Calculated properties

3C-SiC (F-43m) with Te on 6.25% of the Si sites (3.0×10²¹ cm⁻³), periodic array of neutral dopants, at the undoped r2SCAN lattice, no spin-orbit coupling by LAK on r2SCAN geometries (remark: the same calculation in HSE06 missed its lab check) => computed doped-minus-undoped band gap difference using the host-like band edges -0.284 eV
interstitial H in amorphous In-Ga-Zn oxide (In:Ga:Zn = 1:4:1), 174-atom sample no. 7 by HISS + transition-state theory with r2SCAN prefactors (remark: a learned potential made the glass; the activation energy is too high, to judge by measurements) => base-10 logarithm of the defect diffusivity in cm²/s at 100 °C, Fermi energy at the conduction band edge, with trapping at charge -1 -21.8, base-10 logarithm of the defect diffusivity in cm²/s at 200 °C, Fermi energy at the conduction band edge, with trapping at charge -1 -17.5, base-10 logarithm of the defect diffusivity in cm²/s at 300 °C, Fermi energy at the conduction band edge, with trapping at charge -1 -14.8, base-10 logarithm of the defect diffusivity in cm²/s at 400 °C, Fermi energy at the conduction band edge, with trapping at charge -1 -12.8
Si(SiH3)3-SiH3 + HO2⁻ reaction in water (Si–Si bond oxidation, silicon cluster model), 3 further explicit waters, etchant at 1 mol/L, multistep oxidation by ωB97M-V/C-PCM//B3LYP-D4 (remark: this method missed its lab check) => Gibbs energy of activation at 25 °C taken as the largest increase from the reactants or any preceding minimum 31.7 kJ mol⁻¹, log10(k_Eyring/s⁻¹) per bond at 25 °C with 1 mol/L etchant 7.2
Pca2₁ ZrO2 with 3.12% Sr on cation sites, compensated by vacancies on 1.56% of O sites, (111) film at 0% biaxial strain, one quasi-random Zr31SrO63 cell by DFT-PBEsol (remark: not checked against measurements) => mean static relative permittivity at constant strain 26.5, static dielectric constant normal to the film at fixed strain 27.0, average ion-clamped dielectric constant ε_∞ 5.44, static k value along the long a-axis at fixed strain 22.8, constant-strain static dielectric constant, b-axis component 28.3, κ along the polar axis c (static, fixed strain) 28.4
reaction Ru(acac)2(CO)2(g) + 2 SiH(CH3)3(g) → Ru(s) + 2 SiH3OC(CH3)(CHC(CH3)(O))(g) + 7/2 C2H4(g) + CO2(g), acac: acetylacetonate by rev-vdW-DF2 (remark: this method missed its lab check, putting depositions too far uphill) => reaction energy without zero-point or thermal corrections 4.74 eV, free energy of reaction, ΔG_r, at 200 °C and a partial pressure of 1 bar for each gas 1.98 eV, free energy of reaction, ΔG_r, at 300 °C and a partial pressure of 1 bar for each gas 1.48 eV, free energy of reaction, ΔG_r, at 400 °C and a partial pressure of 1 bar for each gas 0.99 eV
OH-terminated amorphous SiO2 (4.1 OH nm⁻²), C atom (in a molecule with no bond to the surface; bonded to H, 2 C and Hf; one of 10 alike) of intact adsorbed HfCp2Me2, coverage 0.69 per nm² by r2SCAN+rVV10 (remark: one small patch, and a learned potential made the glass; the surface is metastable, as it has a lower form) => bond distance R(C–H) 1.08 Å, length of the C–C bond 1.41 Å, bond distance R(C–Hf) 2.52 Å, Δz above the uppermost heavy atom of the adsorbate-free surface 2.6 Å
wurtzite AlN with 16.7% Zn and 16.7% Ti on the cation sublattice, (0001) film at 0% biaxial strain, one quasi-random Al32Zn8Ti8N48 cell by r2SCAN+rVV10 => volume per cation site 21.79 Å^3, c/a ratio 1.590, u_avg (wurtzite internal parameter) 0.3833, half the trace of the in-plane stress tensor (tensile positive) 0.0 GPa
CoAl (Pm-3m), C trapped at a vacancy of Al, C next to 4 Co and 1 Al, including the vacancy's formation, C taken from diamond, removed Al referred to the pure element by PBEsol on rescaled r2SCAN geometries (remark: not checked against measurements; run without spin, though r2SCAN would give the crystal moments) => dissolution energy neglecting zero-point vibrations 4.19 eV
Rh(111) at a terrace loading of 4.0 Cl/nm², etch step *RhCl2 + *Cl → RhCl3(g) (the Rh is an adatom, and takes Cl from the terrace), 0.99 nm² cell by r2SCAN+rVV10 (remark: not checked against measurements; a higher saddle may lie on the way; r2SCAN+rVV10's magnetism here may be an artefact; the open-shell product is less sure) => overall barrier height with desorption, max(E_j − E_i) for state j after state i 5.16 eV
clean TiN(100), Cl atom (bonded to Ti of the surface) of reacted Si(nPr)Cl3 (split into C3H7Cl2Si (on Ti) and Cl (on Ti)), coverage 0.86 per nm² by r2SCAN ΔSCF on r2SCAN+rVV10 geometries (remark: not checked against measurements; other products may be lower) => core-level Cl 2p3/2 binding-energy shift (relative to Cl bonded to Si in gaseous Si(nPr)Cl3, after adding the adsorbate-free surface's work function) -5.34 eV, initial-state part of the Cl 2p3/2 shift (relative to Cl bonded to Si in gaseous Si(nPr)Cl3, after adding the adsorbate-free surface's work function) -2.90 eV, final-state (screening) part of the Cl 2p3/2 shift (relative to Cl bonded to Si in gaseous Si(nPr)Cl3, after adding the adsorbate-free surface's work function) -2.44 eV
am-InGaZnO4, O atom (bonded to 2 In and 1 Zn; 3.13 Å from the defect) at an O vacancy holding one H (charge -1; as H on metal; the missing O was bonded to 1 Ga and 3 Zn; nearest metals Zn at 1.8 Å, Zn at 1.9 Å, Zn at 2.0 Å, Ga at 3.0 Å and In at 3.3 Å) by LAK on r2SCAN geometries (remark: such values missed their lab check; a learned potential made the glass; it may ionize in a larger cell; metals trap two of the electrons, and in HSE06 such forms are almost never as stable as charge +1) => ¹⁷O C_Q 4.03 MHz
gaseous CoCp(CO)2, name: dicarbonyl(cyclopentadienyl)cobalt by binary-encounter-Bethe (BEB) theory on Hartree-Fock orbitals with an ωB97M-V threshold (remark: not checked against measurements; its ionization threshold is unsure; Hartree-Fock's electronic state may differ from DFT's) => σ_max (total electron-impact ionization) 18.0 Å², electron impact energy at maximum σ_ion 90 eV
amorphous In-Ga-Zn oxide (In:Ga:Zn = 1:1:2), O atom (bonded to 1 In, 1 Ga and 2 Zn; 3.13 Å from the defect) at an O vacancy (charge 0; the missing O was bonded to 1 Ga and 2 Zn; nearest metals Ga at 1.5 Å, Zn at 1.6 Å, Zn at 2.0 Å, Zn at 3.5 Å and Zn at 3.6 Å) by DFT-r2SCAN (remark: such values missed their lab check; a learned potential made the glass) => ¹⁷O C_Q 4.08 MHz, asymmetry η_Q of the quadrupole coupling tensor 0.87
gas-phase ligand exchange MoO2Cl2 + Al(N(CH3)2)3 → MoO2(N(CH3)2)Cl + Al(N(CH3)2)2Cl by PBE0-D3(BJ)//ωB97X-D3(BJ) (remark: not checked against measurements) => 298 K enthalpy of the transition structure for elementary step 1 of 2 on the singlet PES relative to infinitely separated reactants -58.0 kJ mol⁻¹
Fe + Pt system (two neutral atoms in free space), lowest electronic state found, relative to the separate atoms by scalar-relativistic LDA (remark: not checked against measurements) => potential energy of interaction with the atoms 0.7 Å apart 726.4 eV, potential energy of interaction with the atoms 0.8 Å apart 409.2 eV, potential energy of interaction with the atoms 0.9 Å apart 238.1 eV
C54 TiSi2 (Fddd), S on Si's site by RPBE (remark: not checked against measurements) => relaxation volume -0.7 Å^3, slope of the defect formation energy versus biaxial strain in the (001) plane (tensile positive) 2 meV/%, formation energy change per unit tensile strain under [100] uniaxial stress 3 meV/%
amorphous Ga-Zn oxide (Ga:Zn = 1:1), O atom (bonded to 2 Ga and 1 Zn; 3.44 Å from the defect) at an O vacancy (charge 0; the missing O was bonded to 1 Ga and 2 Zn; nearest metals Ga at 1.4 Å, Zn at 1.6 Å, Zn at 2.2 Å, Ga at 3.1 Å and Ga at 3.5 Å) by LAK on r2SCAN geometries (remark: such values missed their lab check; a learned potential made the glass) => ¹⁷O C_Q 4.77 MHz
amorphous Al2O3 surface with an OH density of 7.2 nm⁻², reaction O-H* + MoCp2H2 → O-MoH2(C5H5)* + CpH (MoCp2H2 = bis(cyclopentadienyl)dihydridomolybdenum) at a full inhibitor layer of aniline (bound by aniline + OH* → C6H6N* + H2O; 4.5 per nm²), 1.11 nm² cell, gas at 10 Pa by transition-state theory on optB88-vdW//r2SCAN+rVV10 (remark: not checked against measurements; from a constrained structure, not a true saddle; one patch of a glass that a learned potential made; the slab has a lower form; with estimated vibrations) => log10(k/s⁻¹) from the adsorbed state at 250 °C -62.6
amorphous indium zinc oxide with an atomic In:Zn ratio of 1:2, O atom (bonded to 2 In and 2 Zn; 3.99 Å from the defect) at an O vacancy holding one H (charge +1; as H on metal; the missing O was bonded to 1 In and 3 Zn; nearest metals Zn at 1.6 Å, Zn at 2.3 Å, In at 2.3 Å, Zn at 2.9 Å and Zn at 3.6 Å) by HSE06 on r2SCAN geometries (remark: such values missed their lab check; a learned potential made the glass; includes a lasting rearrangement of the glass) => ¹⁷O C_Q 4.11 MHz
Ge4Se3S (P-1), Hf on Ge's site, an ordered alloy, on the 2i site with 1 S + 2 Se neighbours at a mean 2.53 Å by DD-RSH-CAM (remark: a lower state may be missing; a further charge may be stable) => most positive stable charge state 2 e, lowest value of q among the stable charge states 0.00 e
gaseous ZrF3(NMe2), name: (dimethylamido)trifluorozirconium by B2GP-PLYP-D3(BJ)//ωB97X-D3(BJ) (remark: not checked against measurements) => VIE 9.17 eV, adiabatic IP 8.52 eV, adiabatic electron affinity 0.19 eV, E(neutral) − E(anion) at the anion's equilibrium geometry 1.42 eV
the gas-phase dissociative ionization e⁻ + InF3(OMe2) → InF3 + Me2O⁺ + 2 e⁻ by ωB97M-V//ωB97X-D3(BJ) (remark: not checked against measurements) => thermodynamic energy threshold E_thr at 0 K 10.93 eV
diamond cubic silicon, nitrogen at a substitutional site next to tin at a substitutional site, charge -1, Cs but nearly C3v symmetry, local vibrational mode: the 2nd highest of 2 by HSE06 at r2SCAN's lattice => harmonic vibrational frequency (64-site supercell, single k-point) 650 cm-1
Ir(111) with 1.0 Cl per nm² on its terrace, etch step *IrCl2 + *Cl → IrCl3(g) (the Ir is an adatom, and takes Cl from the terrace), 1.02 nm² cell by r2SCAN+rVV10 (remark: not checked against measurements; other bonds change too; the initial surface has a lower form) => E_rxn to the adsorbed product state 0.38 eV